Calculated properties

According to BEEF-vdW, FePd6Zn5 (space group C2/m) has a total magnetic moment per atom of 0.3 μ_B/atom.